Task: estimate the DFT-r2SCAN result for a (001)-oriented surface of Ta3GaSi5 in C2, No. 5.
Answer: surface formation energy 2.39 J/m2

Task: estimate the DFT-r2SCAN result for Zr2Ta3 in P42/mnm, No. 136 (no spin).
Answer: volume per atom 19.9 Å3/atom

Q: What does DFT-r2SCAN give for germanium dioxide in I4/m, No. 87?
A: The magnetic moment is 0.00 Bohr magnetons per atom.

Task: estimate the r2SCAN+D4 result for Lu4Hf3S12 in C2/m, No. 12.
Answer: modulus of rigidity 22 GPa and E-modulus 56 GPa

Task: estimate the DD-RSH-CAM result for Ca5V4O15 in P321.
Answer: calculated bandgap 3.69 eV

Task: estimate the DFT-r2SCAN result for a neutral oxygen vacancy in La3Al2O7 in I4/mmm, No. 139 (O-rich).
Answer: ΔE_f 6.42 eV

Q: What does DFT-r2SCAN give for CoNiSi4 in P4/mmm, No. 123?
A: The modulus of rigidity is 88 GPa and the E-modulus is 228 GPa.

Task: estimate the DFT-r2SCAN result for Ba2HfZrO6 in Fm-3m.
Answer: E_f -3.62 eV per atom

Task: estimate the DFT-r2SCAN result for Al3VO6 in R3, No. 146.
Answer: crystallographic density D_x 4.24 g/cc, energy relative to competing phases 42 meV atom⁻¹ and cohesive energy 6.35 eV per atom

Task: estimate the DFT-r2SCAN result for a (010)-oriented surface of BeInSiN3 in Cc, No. 9.
Answer: surface formation energy 1.81 J/m2

Task: estimate the r2SCAN+rVV10 result for a (103)-oriented surface of Tl5Bi3O in I4/mcm, No. 140 (remark: perhaps lowered by a distortion).
Answer: surface formation energy 0.31 J/m2

Q: What does r2SCAN+U give for Ni9Rh2O12 in C2/m, No. 12?
A: The modulus of rigidity is 96 GPa and the E-modulus is 248 GPa.